Computed values

HSE06 run on ordered Mg0.5Zn0.5O (P-3m1, #164), uniaxial [0001] strain of -0.5% finished: computed bandgap energy = 3.8 eV; vs experiment: Mg0.5Zn0.5O (alloy): band gap = 4.5 eV (film, metastable solid solution)
r2SCAN+rVV10 run on BaAuH3 (R3m, #160) finished: formation energy per atom = -0.4 eV per atom
B3PW91 run on beta-hafnium molybdate (C2/c, #15), -1% equibiaxial strain in (001) finished: computed direct gap Eg,dir = 4.746 eV
HSE06 run on NiPt3Al8 (Pm-3m, #221) (remark: without LO-TO splitting) finished: highest Γ-point phonon frequency = 334 cm⁻¹